First-principles data

NiCoFe₂ (110) (Pmmm), 6.1 Å thick film | MACE-MPA-0 (machine-learned potential) | surface energy 2.03 J/m²
InCaBr₃ (110) (Cmcm), 8.0 Å thick film | optB86b-vdW (remark: doubtful: it includes the strain energy of another functional's geometry) | surface energy 0.36 J/m²
titanium monosulfide (TiS) (I4₁md), (110) slab, 11.3 Å thick film | WC (remark: doubtful: it includes the strain energy of another functional's geometry) | surface energy 1.77 J/m²
Mg2Au3Bi (P4/mmm), (110) surface, 9.4 Å film | HSE12s (remark: doubtful: it includes the strain energy of another functional's geometry) | surface energy 0.62 J/m²
ScKSe₂ (112̄0) (P3̄m1), 13.7 Å thick film | LDA (remark: doubtful: it includes the strain energy of another functional's geometry) | surface energy 0.64 J/m²
ZnCd₅S₂Se₄ (101̄0) (P31m), 6.3 Å thick film | PBEsol | surface energy 0.38 J/m²
AgSnSb (F-43m), (110) surface, 11.9 Å film | HISS (remark: doubtful: it includes the strain energy of another functional's geometry) | surface energy 0.44 J/m²
MoPt3Pd3 (P63/m), (0001) surface, 4.5 Å film | r2SCAN+rVV10 | surface energy 2.20 J/m²
copper gallium telluride (CuGaTe₂) (P3m1), (112̄0) slab, 6.4 Å thick film | r2SCAN | surface energy 0.27 J/m²
Al₈Mo₂W (100) (C2/m), 9.0 Å thick film | PBEsol | surface energy 2.44 J/m²
CuPtW (100) (P4/nmm), 4.1 Å thick film | LDA (remark: doubtful: it includes the strain energy of another functional's geometry) | surface energy 2.88 J/m²
ordered In₀.₂₅Al₀.₇₅N (112̄0) (R3m), 6.4 Å thick film | HSEsol+SOC (remark: doubtful: it includes the strain energy of another functional's geometry) | surface energy 1.95 J/m²
Zn₂Pt₂La (100) (I4/mmm), 6.0 Å thick film | r2SCAN | surface energy 1.27 J/m²
In₂Zn₂YLa (112̄0) (P3̄m1), 7.0 Å thick film | r2SCAN | surface energy 1.19 J/m²
La₃B₂N₄ (100) (Immm), 3.6 Å thick film | r2SCAN+SOC | surface energy 1.03 J/m²
W₅Ta (100) (C2/m), 9.5 Å thick film | r2SCAN | surface energy 4.33 J/m²
Ag5Cu3 (C2/m), (100) surface, 9.0 Å film | PBEsol | surface energy 1.40 J/m²
RaLi₂GeSe₄ (100) (I4̄2m), 3.5 Å thick film | PBEsol | surface energy 0.40 J/m²
In2Ga3N3As2 (Cm), (010) surface, 3.6 Å film | HISS (remark: doubtful: it includes the strain energy of another functional's geometry) | surface energy 0.41 J/m²
ordered RbAuSe₀.₅Te₀.₅ (010) (Amm2), 3.5 Å thick film | PBEsol (remark: doubtful: the cells may differ in a second way, such as a distortion that only some of them made, so their differences needn't come from the stated change) | surface energy 0.18 J/m²
AgTaO3 (P4/mbm), (101) surface, 8.0 Å film | PBEsol | surface energy 0.82 J/m²
Nb₂CN (112̄0) (P3m1), 6.2 Å thick film | PET-OMAD-S (machine-learned potential) | surface energy 2.56 J/m²
Mg4Ag5Sn (P4/mmm), (110) surface, 7.2 Å film | r2SCAN+D3(BJ)-ATM | surface energy 0.90 J/m²
Ni₂Ru₂Mo (110) (I4mm), 7.4 Å thick film | HSE06 (remark: doubtful: it includes the strain energy of another functional's geometry) | surface energy 2.64 J/m²